[r2SCAN+rVV10] CaCo3B2 (P6/mmm): density of states within about 0.4 eV of the Fermi energy = 0.370 states/eV per atom
[GGA-PBEsol] RhPt3Cu12 (P4/mmm), Ni substituting for Cu (site 3 of 5), 4.17% Ni: density of states within about 0.4 eV of the Fermi energy = 0.667 states/eV per atom
[GGA-PBEsol] YRuCu (C2/m), Ti atom occupying an Y lattice site, 1/12 substitution: density of states within about 0.4 eV of the Fermi energy = 0.714 states/eV per atom
[MS-PBEl] Hf3V2Se9Te (P3m1), Bi atom occupying a vanadium lattice site (next to 6 Se), 1/6 substitution: density of states within about 0.4 eV of the Fermi energy = 0.271 states/eV per atom, spin polarization around the Fermi energy = 55.14 %, net spin magnetisation per cell = 4.639 Bohr magnetons, largest single-site spin moment (m_max) = 1.531 Bohr magnetons
[GGA-PBEsol] MnFe2Co2Ni7 (P4/mmm), Al atom occupying a Fe lattice site, 1/8 substitution: density of states within about 0.4 eV of the Fermi energy = 0.971 states/eV per atom, spin polarization around the Fermi energy = -20.05 %, net spin magnetisation per cell = 59.06 Bohr magnetons, largest single-site spin moment (m_max) = 3.092 Bohr magnetons
[GGA-PBEsol] La3Ga6Si5Ge (R3): density of states within about 0.4 eV of the Fermi energy = 0.372 states/eV per atom, ΔH_mix relative to LaGa2Ge2 (P-3m1) and LaGa2Si2 (P-3m1) = -0.196 meV/atom
[rVV10] NbW2S5Te (Cm): density of states within about 0.4 eV of the Fermi energy = 0.423 states/eV per atom, G_Hill = 30.61 GPa, isotropic Young's modulus in the Voigt–Reuss–Hill (VRH) scheme = 76.69 GPa, νH = 0.253
[DFT-LDA] filled skutterudite Co4SnSb12: density of states within about 0.4 eV of the Fermi energy = 0.350 states/eV per atom
[mBEEF] L10 NbIr: density of states within about 0.4 eV of the Fermi energy = 0.797 states/eV per atom
[vdW-DF2] LuFe4Al8 (I4/mmm), neutral interstitial C, periodic cell with 26 atoms: density of states within about 0.4 eV of the Fermi energy = 0.558 states/eV per atom, spin polarization around the Fermi energy = -16.76 %, net spin magnetisation per cell = 7.815 Bohr magnetons, largest single-site spin moment (m_max) = 1.202 Bohr magnetons
[GGA-PBEsol] Pt3Pd7 (P-1), Au atom occupying a Pd lattice site (site 1 of 4), 1/21 substitution: density of states within about 0.4 eV of the Fermi energy = 1.596 states/eV per atom
[GGA-PBEsol] La5AuSn2 (Pbam), Sb substituting for Sn, 1 in 8: density of states within about 0.4 eV of the Fermi energy = 1.053 states/eV per atom
[vdW-DF3-opt2] Y3Ag2Al (C2/m): density of states within about 0.4 eV of the Fermi energy = 0.842 states/eV per atom
[GGA-PBEsol] epsilon′-FeH: density of states within about 0.4 eV of the Fermi energy = 0.649 states/eV per atom, spin polarization around the Fermi energy = -2.38 %, largest single-site spin moment (m_max) = 1.940 Bohr magnetons
[DFT-LDA] HfMoGe (Pnma): density of states within about 0.4 eV of the Fermi energy = 0.472 states/eV per atom
[GGA-PBEsol] CaCuCl4 (I4/mcm): density of states within about 0.4 eV of the Fermi energy = 0.257 states/eV per atom, spin polarization around the Fermi energy = -7.92 %, largest single-site spin moment (m_max) = 0.419 Bohr magnetons
[HSE] Ba2In5Ga3 (P-4m2): density of states within about 0.4 eV of the Fermi energy = 0.239 states/eV per atom
[WC] Mg4RhCu3 (P4/mmm): density of states within about 0.4 eV of the Fermi energy = 0.394 states/eV per atom
[WC] LaAu10Ag2 (P-1), neutral vacancy on the Ag sublattice (site 2 of 2), periodic cell with 26 atoms: density of states within about 0.4 eV of the Fermi energy = 0.290 states/eV per atom
[rSCAN] rock-salt InP, Fe atom occupying an In lattice site, with 25% iron: density of states within about 0.4 eV of the Fermi energy = 0.498 states/eV per atom, spin polarization around the Fermi energy = -10.60 %, net spin magnetisation per cell = 3.505 Bohr magnetons, largest single-site spin moment (m_max) = 3.201 Bohr magnetons
[r2SCAN+D3(BJ)] Ba2CuPoO6 (Fm-3m), neutral Cu-on-Po antisite defect, periodic cell with 40 atoms: density of states within about 0.4 eV of the Fermi energy = 0.375 states/eV per atom
[GGA-PBEsol] La18Ir3Co2Ni (P-1): density of states within about 0.4 eV of the Fermi energy = 1.206 states/eV per atom, ΔH_mix relative to La6IrCo (R-3) and La6IrNi (R-3) = -0.129 meV/atom
[rev-vdW-DF2] 1T-TiTe2, Au atom occupying a Ti lattice site, 1/9 substitution: density of states within about 0.4 eV of the Fermi energy = 0.570 states/eV per atom
[HSE] TiPdTe4 (P-3m1): density of states within about 0.4 eV of the Fermi energy = 0.416 states/eV per atom
[HSE] Sc3Pd2 (R-3), Lu substituting for Sc (10-fold site), 1 in 18: density of states within about 0.4 eV of the Fermi energy = 0.784 states/eV per atom
[rVV10] Pd3Se4 (R-3m), neutral Se-on-Pd antisite defect (next to 6 Se), periodic cell with 28 atoms: density of states within about 0.4 eV of the Fermi energy = 0.484 states/eV per atom
[r²SCAN] WAl5 (P6_322): density of states within about 0.4 eV of the Fermi energy = 0.183 states/eV per atom
[GGA-PBEsol] Ca2GaGeAs (P2_1/m), Sb atom occupying a Ge lattice site, 1/6 substitution (remark: doubtful: it relaxed to a cell whose proportions differ from the given one's by over 8%): density of states within about 0.4 eV of the Fermi energy = 0.213 states/eV per atom
[HSE] Ba2Zn4In3Sn (P-4m2), Au atom occupying a Zn lattice site (site 2 of 3), 1/16 substitution: density of states within about 0.4 eV of the Fermi energy = 0.359 states/eV per atom
[GGA-PBEsol] La5Sn2O12 (C2/m), neutral vacancy on the Sn sublattice, periodic cell with 38 atoms: density of states within about 0.4 eV of the Fermi energy = 0.862 states/eV per atom
[HSE] RuCu4Al10 (I4/mmm): density of states within about 0.4 eV of the Fermi energy = 0.306 states/eV per atom
[HSE] Pt7Al (Fm-3m), neutral Pt vacancy (next to 2 Al and 10 Pt), 32-atom cell: density of states within about 0.4 eV of the Fermi energy = 0.710 states/eV per atom